The S 2p photoelectron line of CuAu-ordered InCuS2 (reference: 2H-TaS2, in space group 194) was studied in r2SCAN, where its core-level binding energy referenced to the VBM equals 162.09 eV, its core-level shift (CLS) equals 1.28 eV, its initial-state BE shift equals 0.91 eV and its relaxation contribution to the binding energy shift equals 0.37 eV.

Electrons in Ba2NiPtO6 [P-3m1] was studied in r2SCAN+U + SOC (remark: The undoped crystal's own electrons and holes change the coefficient by 10 μV/K or more up to 10¹⁸ per cm³ at 900 K, and the second set's often at heavier doping and lower temperature too. Those values hang on the gap, and on giving electrons and holes the same relaxation time. HSE06 gives these bands a gap of 2.47 eV), where its S (600 K, doping 1e+18 cm⁻³) equals -752 μV/K, its S (600 K, doping 1e+19 cm⁻³) equals -554 μV/K, its S (600 K, doping 1e+20 cm⁻³) equals -356 μV/K and its S (600 K, doping 1e+21 cm⁻³) equals -164 μV/K.

Within r2SCAN+U, kagome-staircase V2Ni3O8 is found to have a dω/dP of the highest-frequency phonon of 3.1 cm-1/GPa, a mode gamma of the highest-energy phonon of 0.50, a minimum Grüneisen coefficient of vibrational modes with wavenumbers of at least 50 cm-1 of 0.1 and a bulk modulus of elasticity of 142 GPa. As measured, it has a bulk modulus of 139 GPa (kagome staircase, orthorhombic, 298 K, third-order Birch-Murnaghan fit, hydrostatic data up to 7.6 GPa, synchrotron powder XRD).

Within r2SCAN, tetragonal CuTi2 [I4/mmm] (600 K) is found to have a frequency at which the normalised accumulated lattice thermal conductivity reaches 50% of 85 cm-1 and a frequency at which the normalised accumulated lattice thermal conductivity reaches 90% of 229 cm-1.